Calculated properties

hexagonal HgZnS$_{2}$ (space group P6$_{3}$mc) by MACE-MPA-0+D3(BJ) (machine-learned potential) -> formation energy -0.50 eV atom⁻¹
W6ZnSiSe6 (space group P-6), at 3 GPa by revPBE -> electronic density of states near the Fermi level (within about 0.4 eV) 0.292 states/eV per atom
cubic KPdIn (space group F$\bar{4}$3m), at 1.5 GPa by PBE -> mean atomic volume 27.7 Å^3/atom
orthorhombic NiCoPt$_{2}$ (space group Cmmm), +2% equibiaxial strain in (010) by PBEsol -> magnetization M 0.86 Bohr magnetons per atom